Calculated properties

orthorhombic HfZr$_{3}$O$_{8}$ [#21] (+3% biaxial strain in (100), no Poisson relaxation) was studied in LDA (remark: without LO-TO splitting), where its highest optical phonon frequency at Γ equals 740 cm-1.